We ran PBE0-D3(BJ)/SMD//B3LYP-D4 with 12 explicit outer waters on the aqueous equilibrium [Co(H2O)6]²⁺ + C6H5O⁻ ⇌ [Co(C6H5O)(H2O)5]⁺ + H2O (ligand, in any protonation state: phenolate) (remark: the same calculation in ωB97M-V/SMD missed its lab check; the method's mean absolute error on like measurements is 2.2 log units) and found that its log10 of the complex formation constant at 25 °C is 3.9.